Simulation summary

At the PET-MAD-S 1.6 (machine-learned potential) level, tetragonal RuPtCuAl3 (I4/mmm, No. 139) shows a formation energy of -0.72 eV per atom.
At the r2SCAN meta-GGA level, cubic TaZn3 (Pm-3m, No. 221) shows a density of 10.67 g/cm³, a mean distance to the nearest neighbour of 2.748 Å, a lattice constant a of 3.886 Å and a mean distance from the Zn site to its 12 nearest neighbours of 2.748 Å.
At the PET-OMat-S (machine-learned potential) level, rhombohedral Al2Se3 (R-3c, No. 167) (remark: without LO-TO splitting) shows a highest zone-center phonon of 348 cm⁻¹.
According to r2SCAN meta-GGA, tetragonal Al4AsS3 (I4/mmm, No. 139) (uniaxial [001] strain of +3.6%, laterally clamped) (remark: without LO-TO splitting) has a highest zone-center phonon of 283 cm⁻¹.